{"compound": "Li2MnBr5", "space_group": "Cm", "system": "Ni-on-Mn substitution (Ni_Mn), 1 in 4", "method": "DFT-HSE06", "lattice constant a [Å]": 10.58, "b [Å]": 8.707, "c lattice constant [Å]": 6.230, "average of the 5 shortest interatomic distances from the doping site [Å]": 2.398, "lattice volume change on a per-atom basis [%]": -1.277}
{"compound": "ordered LiCl0.5Br0.5", "space_group": "I-42d", "system": "Te-on-Cl substitution (Te_Cl), 1 in 8", "method": "DFT-PBEsol", "cell spin magnetic moment [μB]": 1, "maximum atom-resolved spin moment [μB]": 0.339}
{"compound": "HfCu4Zn4(110)", "space_group": "I4/mmm", "system": "11.9 Å film", "method": "N12", "remark": "doubtful: it includes the strain energy of another functional's geometry", "γ_surf [J/m²]": 1.23}
{"compound": "MgNi2Ga(110)", "space_group": "P4/mmm", "system": "4.1 Å film", "method": "DFT-PBEsol", "remark": "doubtful", "density of states within about 0.2 eV of the Fermi energy [states/eV per atom]": 0.835}
{"compound": "CsK2InBr4", "space_group": "I4/mmm", "method": "DFT-PBEsol", "average electronic part of the relative permittivity": 3.433, "mean long-wavelength refractive index": 1.853}
{"compound": "PdPt2NiGe2", "space_group": "P3m1", "method": "DFT-r2SCAN", "average volume per atom [Å3/atom]": 15.1}
{"compound": "TaRuCo2(100)", "space_group": "I4/mmm", "system": "3.7 Å film", "method": "DFT-PBEsol", "density of states within about 0.2 eV of the Fermi energy [states/eV per atom]": 1.467, "spin polarization near the Fermi level [%]": -40.83, "maximum atom-resolved spin moment [μB]": 0.552}
{"compound": "Ca2RuSi2", "space_group": "C2/m", "method": "DFT-r2SCAN", "ΔH_f [eV per atom]": -0.62}
{"compound": "MgPt3", "space_group": "Pm-3m", "system": "neutral Pt-on-Mg antisite, 32-atom cell, Pt-rich", "method": "DFT-r2SCAN", "remark": "doubtful", "defect formation enthalpy ΔH_f [eV]": -0.04}
{"compound": "CrTi2ZrN4", "space_group": "P4/mmm", "system": "neutral vacant Zr site (Va_Zr), 32-atom cell", "method": "DFT-HSE06", "remark": "doubtful", "cell spin magnetic moment [μB]": 12.13}
{"compound": "Pd2AuIn", "space_group": "P4/mmm", "system": "neutral H interstitial, 32-atom cell, from the pure elements", "method": "DFT-PBEsol", "defect formation enthalpy ΔH_f [eV]": 0.06}
{"compound": "Zr2SSeTe2", "space_group": "Pm", "system": "two-dimensional crystal, 4 layers", "method": "N12", "calculated band gap [eV]": 0.00}